Computed values

r²SCAN predicts that Lu8InAl7O24 [P-1] has a density of 8.44 g/cm³, an energy above competing phases of 39 meV/atom and a cohesive energy of 6.74 eV/atom.
r²SCAN gives monoclinic Ti4VCrC6 [P2/m] a volume of 9.7 Å³ per atom.